Computed values

(111)Si/SiO₂ structure, Si dangling bond (backed by two O and one Si) (charge +1; 1.2 Å into the amorphous SiO2 from the interface; nearest its centre are Si at 0.0 Å, O at 1.6 Å and O at 1.6 Å) in a stack; PBEsol on HSE06 geometries (remark: atoms' shifts narrowly missed their lab check; one small model of the interface); initial-state contribution to the defect-induced Si 2p binding-energy shift of an atom 0.0 Å from the defect's center: 1.99 eV; defect-induced O 1s BE shift without final-state effects (mean of 2 atoms 1.6 Å from the defect center): 1.51 eV; initial-state contribution to the defect-induced Si 2p binding-energy shift of an atom 2.3 Å from the defect's center: 1.11 eV; initial-state contribution to the defect-induced Si 2p binding-energy shift of an atom 3.1 Å from the defect's center: 0.81 eV; initial-state contribution to the defect-induced Si 2p binding-energy shift of an atom 3.2 Å from the defect's center: 0.81 eV; initial-state contribution to the defect-induced O 1s binding-energy shift of an atom 3.2 Å from the defect's center: 0.63 eV